Simulation summary

r2SCAN+rVV10 on r2SCAN geometries run on AlN(0001) with an F to top-Al ratio of 3:4, recoil ejection of Al from the surface, outward normal recoil of Al (3 Al-N, 2 Al-F surface bonds, depth 1.69 Å below the top atom), cell area 1.00 nm², 0 K (remark: not checked against measurements) finished: unrelaxed removal energy of neutral Al (all atoms fixed) = 13.71 eV
r²SCAN run on Zn on Hf's site near the interface of amorphous HfO2 on amorphous In3GaZn2O8, 2.0 Å into the amorphous HfO2 from interface 1, at a site bonded to 8 O (remark: one site in one model; shallow levels aren't counted; includes a wider rearrangement of the stack) finished: equilibrium charge state for E_F = E_VBM of a-In3GaZn2O8 = 2 e, stable charge state with the Fermi level at the conduction band minimum of a-In3GaZn2O8 = -2 e
LAK on r2SCAN geometries run on non-crystalline In–Ga–Zn oxide with [In]:[Ga]:[Zn] = 2:1:2, In atom (neighbours O at 2.02, 2.08, 2.08 and 2.09 Å; nearest metal Ga at 3.17 Å; 6.15 Å from the defect) at an O vacancy holding one H (charge 0; as H on metal; the missing O was bonded to 2 In and 1 Ga; nearest metals Ga at 1.6 Å, In at 1.7 Å, Ga at 3.3 Å, In at 3.4 Å and Zn at 3.5 Å) (remark: not checked against measurements; a learned potential made the glass; it may ionize in a larger cell; the isotropic part lacks core polarization; this form is never the stable one in HSE06) finished: isotropic ¹¹⁵In HFCC = 26.7 MHz, ¹¹⁵In hyperfine coupling tensor principal component (smallest in magnitude) = 25.9 MHz, ¹¹⁵In HFCC (intermediate-magnitude principal component) = 25.9 MHz, largest-magnitude eigenvalue of the In-115 hyperfine matrix = 28.2 MHz
r²SCAN run on interstitial O near the SiO2/Al0.25Ga0.75N interfaces on both polar faces, 5.1 Å into the Al0.25Ga0.75N from interface 2, the N face, (000-1), of Al0.25Ga0.75N against SiO2, bonded to 2 Al + 2 Ga at charge +2, bonded to 3 Al at charge -2, Fermi level at the VBM of Al0.25Ga0.75N, against O2 molecules (remark: one site in one model; not checked against measurements) finished: ΔH_f (q = 0) = 0.73 eV, ΔH_f (q = -1) = 3.21 eV
transition-state theory with Eckart tunneling on PBE0-D3(BJ)//ωB97X-D3(BJ) run on the gas-phase protolysis VOCl3 + H2O2 → VO(OOH)Cl2 + HCl (remark: the same calculation in ωB97M-V missed its lab check on rates) finished: log10 rate constant (cm3 molecule-1 s-1, 100 °C, high-P limit) = -20.7, log10 rate constant (cm3 molecule-1 s-1, 200 °C, high-P limit) = -19.4, log10 rate constant (cm3 molecule-1 s-1, 300 °C, high-P limit) = -18.5, log10 rate constant (cm3 molecule-1 s-1, 400 °C, high-P limit) = -17.8
HSE06 run on V_O + N near the interface of a-Al2O3 on a-InGa3Zn2O8, 0.7 Å from interface 1 on the amorphous Al2O3 side (remark: one site in one model; a lower state of another sort isn't counted; a lower structure may be missing; the passivant doesn't stay bonded at the defect; includes a wider rearrangement of the stack; an unsure charge correction; not checked against measurements) finished: binding energy with respect to atomic N (positive = exothermic binding) at E_F = E_V of amorphous InGa3Zn2O8 = 6.01 eV, binding energy of N relative to a free N atom (positive if bound), Fermi level at midgap of amorphous InGa3Zn2O8 = 1.72 eV
ωB97M-V/SMD//B3LYP-D4 run on aqueous-phase reaction of OH⁻ and N(CH3)4⁺ with the silicon cluster model SiH(OH)2-SiH3 that breaks the Si–Si bond, associative reaction path, 1 M etchant as a preformed complex, 3 added explicit waters (remark: this method missed its lab check; the change with temperature is unreliable; rough, as its top isn't a saddle) finished: ΔG‡ at 80 °C (maximum rise in G from the reactants or any prior minimum) = 50.7 kJ mol⁻¹, log10 of the per-bond transition state theory rate in s⁻¹ at 80 °C with 1 M preformed etchant complex = 5.4
DD-PBE0 on HSE06 geometries run on bixbyite indium oxide, Ga substitutional on In complexed with a N substitutional on O, charge 0, spin 1/2, on the In site with 6 O at a mean 2.19 Å, about C1 symmetry, nucleus: In with 5 O at 2.17 to 2.21 Å and 1 N at 2.25 Å, 2.25 Å from the atom with the most spin finished: e²Qq/h of ¹¹⁵In = 164 MHz, spin density integrated over the atom's Voronoi cell = -0.002 electrons
HSE06 run on near-interface V_O in a Hf0.5Zr0.5O2/SiO2/Si(001) heterostructure, interface 4 between the lower (001) face of Si and amorphous SiO2, 2.6 Å into the SiO2, 2 Si nearest neighbours (remark: one site in one model) finished: net spin moment, q = +2 = 0.00 Bohr magnetons, d(Si–Si), shortest across the vacancy in the +2 charge state = 4.71 Å
PBE0-D3(BJ) on r2SCAN+rVV10 geometries run on amorphous Hf2Si2O5N2, reaction Si-O + H2 → Si-H + H-O of one molecule with one Si-O bond, at one 1.63 Å bond picked for a low product, with the attacked Si bonded to 1 O and 3 N, and the leaving O to 1 Si and 2 Hf at angles of 123° and 126° to the bond (remark: a learned potential made the glass) finished: computed gamma-point energy gap of the simulation cell before exposure to the molecule = 4.85 eV, computed reactant-state energy gap of the cell at the Gamma point (molecule alongside) = 4.89 eV, computed cell bandgap at the Γ point after the reaction = 5.03 eV
r²SCAN run on niobium nitride in P-6m2, #187, Rh diffusion by exchange with a vacancy, on the N sublattice, in a pair with one N vacancy (remark: not checked against measurements) finished: vacancy–solute binding energy, positive for attraction = 0.93 eV
optB88-vdW//rev-vdW-DF2 run on HCOOH* dissociating to CHOH* + O* on Ir(111) at 2.5 Me-amd/nm², 1.61 nm² cell, Me-amd: N,N'-dimethylacetamidinate (remark: the same calculation in rev-vdW-DF2 missed its lab check on clean surfaces' barriers; any barrier to entering the layer is left out) finished: E_TS relative to the gas-phase reactant = 0.08 eV
r2SCAN+rVV10 run on a-La2Si2O7, reaction La-O + CH3OH → La-OCH3 + H-O of one molecule with one La-O bond, search over bonds of this kind, lowest result (remark: barely checked against measurements; a learned potential made the glass; probably about 0.2 eV too low, to judge by coupled cluster on molecules; the search is unsure in glasses with a metal; the molecule may have easier ways to react) finished: barrier height ΔE‡ relative to the infinitely separated molecule and glass = -0.60 eV
PBE0-D3(BJ)//ωB97X-D3(BJ) run on electron-impact fragmentation of gas-phase ScCl3(thf) into the ScCl2(thf)⁺ cation and a neutral chlorine atom, e⁻ + ScCl3(thf) → ScCl2(thf)⁺ + Cl + 2 e⁻, thf: tetrahydrofuran (remark: not checked against measurements) finished: 0 K thermochemical threshold energy = 11.01 eV
r2SCAN+rVV10 run on bare GaN(10-10), etch step F2(g) → 2 F (each on 1 Ga) (F2 breaking its F-F bond), 0.99 nm² cell (remark: not checked against measurements) finished: relative energy of the product (separated reactants = 0) = -5.91 eV
LAK on r2SCAN geometries run on a-GaZnO (Ga:Zn = 1:1), O atom (bonded to 1 Ga and 3 Zn; 3.19 Å from the defect) at an O vacancy (charge +2; the missing O was bonded to 1 Ga and 3 Zn; nearest metals Ga at 2.1 Å, Zn at 2.7 Å, Zn at 2.8 Å, Zn at 2.9 Å and Ga at 3.2 Å) (remark: such values missed their lab check; a learned potential made the glass; includes a lasting rearrangement of the glass) finished: ¹⁷O QCC (C_Q) = 1.99 MHz